First-principles data

substitutional Si on an Al site near the amorphous Al₂O₃/amorphous SiO₂ interface, interface 2, depth 0.1 Å into a-Al₂O₃, 4 oxygen neighbors by TASK (remark: one site in one model; a metastable level in HSE06; the same calculation in HSE06 missed its lab check) -> ε(+1/0) − E_VBM, a-Al₂O₃ 5.10 eV
Al on Zr's site near the interface of amorphous ZrO2 on amorphous Al2O3, 1.3 Å into the amorphous ZrO2 from interface 1, at a site bonded to 7 O by DFT-HSE06 (remark: one site in one model; involves a charge at which the stack's own anions bond to each other; not converged with the cell's size; this method missed its lab check) -> ε(+1/-1) − E_VBM, a-Al₂O₃ 1.78 eV, CTL (+1/-1) depth below the a-Al₂O₃ CBM 3.65 eV